Ge2Mo (space group P6_222); DFT-r2SCAN; 4d orbital population per Mo atom (occupied states) 5.6; occupied Mo 4d band center relative to the Fermi level -3.04 eV; 4s orbital population per Ge atom (occupied states) 1.3; occupied Ge 4s band center relative to the Fermi level -9.62 eV; 4p orbital population per Ge atom (occupied states) 2.6; occupied Ge 4p band center relative to the Fermi level -5.04 eV
RbNaMgP2O7 (space group Cmc21); DFT-r2SCAN; electron effective mass m_e* along the c direction 0.54 m_0; effective electron mass in the a direction 0.58 m_0; electron effective mass along b 0.59 m_0
FrAt2 (space group C2/m); r2SCAN+rVV10; formation energy -1.01 eV/atom
Au5Ca8Pd (space group I-4); DFT-r2SCAN; cell volume per atom 26.2 Å³ per atom
ZrSi2 (space group Cmcm); DFT-r2SCAN; ⟨ε_2^inter⟩ (800–2500 nm) 26
BiIn2Te4 (space group I4/m); r2SCAN+rVV10; V_zz at the Bi nucleus -57.5 ×10²¹ V/m²; quadrupole asymmetry parameter for bismuth 0.00; absolute value of eQV_zz/h at the bismuth nucleus 587 MHz; frequency of the uppermost Bi NQR line 97.9 MHz; V_zz at the In nucleus -2.50 ×10²¹ V/m²; quadrupole asymmetry parameter for indium 0.02
BaSrMgNbO6 (space group F-43m); DFT-HSE06; calculated energy band gap 0.00 eV
Br6MnNaY (space group P-31c); r2SCAN+U+rVV10 shifted to the HSE06 gap; ordinary refractive index at 589 nm 1.91; refractive index at 589 nm for light polarized along c 1.88